Simulation summary

According to DFT-LDA, lanthanum silver selenide (LaAgSe₂) (P2/m) (remark: doubtful: it includes the strain energy of another functional's geometry) has a ΔH_f of -1.21 eV atom⁻¹.
According to RPA@r2SCAN, TiRhCu (I4mm) has a ΔH_f of -0.48 eV atom⁻¹.
According to rSCAN, Al2GeSi (Cm) (remark: doubtful: it includes the strain energy of another functional's geometry) has a ΔH_f of 0.22 eV atom⁻¹.
According to DFT-LDA, lanthanum copper nitride (La₃CuN) (P4/mmm) has a ΔH_f of -0.69 eV atom⁻¹.
At the SevenNet-l3i5 (machine-learned potential) level, MgBeSi₂As₄ (I4̄) shows a ΔH_f of -0.23 eV atom⁻¹.
At the MACE-MPA-0 (machine-learned potential) level, PbZrO3 (P21/m) shows a ΔH_f of -2.57 eV atom⁻¹.
According to DFT (PBEsol), the Ti-Rh-Zn compound TiRhZn (C2/c) has a ΔH_f of -0.56 eV atom⁻¹.
At the DFT-LDA level, Cu2Ga2S5 (P-3m1) (remark: doubtful: it includes the strain energy of another functional's geometry) shows a ΔH_f of -0.51 eV atom⁻¹.
At the DFT-LDA level, BaMgIn2 (Fm-3m) shows a ΔH_f of -0.34 eV atom⁻¹.
According to PET-OMAD-S (machine-learned potential), scandium gallium nitride (ScGaN₂) (P3̄m1) has a ΔH_f of -1.12 eV atom⁻¹.
At the DFT (PBEsol) level, Zr₃N₂S (P6₃/mmc) shows a ΔH_f of -1.85 eV atom⁻¹.
According to LAK, Cd₅HgS₄Te₂ (P3m1) (remark: doubtful: it includes the strain energy of another functional's geometry) has a ΔH_f of -0.63 eV atom⁻¹.
According to MACE-MPA-0 (machine-learned potential), silver copper gold arsenide (Ag₄CuAu₃As₄) (I4̄2m) has a ΔH_f of 0.12 eV atom⁻¹.
According to DFT (PBEsol), indium gallium aluminum phosphide (InGa₃AlP₅) (R3m) has a ΔH_f of -0.38 eV atom⁻¹.
According to MACE-MPA-0 (machine-learned potential), Ag2CaSnCl6 (R3) has a ΔH_f of -1.31 eV atom⁻¹.
At the MACE-MPA-0 (machine-learned potential) level, scandium hafnium oxide (Sc₂HfO₂) (Immm) shows a ΔH_f of -2.32 eV atom⁻¹.
At the SCAN+rVV10 level, Cd₃PbS₃Te (P3m1) (remark: doubtful: it includes the strain energy of another functional's geometry) shows a ΔH_f of -0.55 eV atom⁻¹.
At the r2SCAN meta-GGA level, strontium lutetium cobalt germanide (SrLuCo₄Ge₄) (Cmmm) shows a ΔH_f of -0.40 eV atom⁻¹.
At the TPSS level, cadmium silver indium sulfide (Cd₂AgInS₄) (Cm) (remark: doubtful: it includes the strain energy of another functional's geometry) shows a ΔH_f of -0.48 eV atom⁻¹.
According to DFT-LDA, Hg2SiGeP4 (I-4) has a ΔH_f of -0.06 eV atom⁻¹.
At the r2SCAN+D4 level, CuSO₄ (I4̄) shows a ΔH_f of -1.24 eV atom⁻¹. Experiment gives CuSO4 (chalcocyanite, Pnma) a formation enthalpy of -184.36 kcal/mol, or -1.3324 eV/atom.
At the rev-vdW-DF2 level, In₃GaSe₃S (R3m) shows a ΔH_f of -0.53 eV atom⁻¹.
At the HSE06 hybrid DFT level, copper indium aluminum selenide (Cu₂InAlSe₄) (I4̄2m) shows a ΔH_f of -0.70 eV atom⁻¹.
At the HSE06 hybrid DFT level, CaMgIn4O8 (Pm) (remark: doubtful: it includes the strain energy of another functional's geometry) shows a ΔH_f of -1.84 eV atom⁻¹.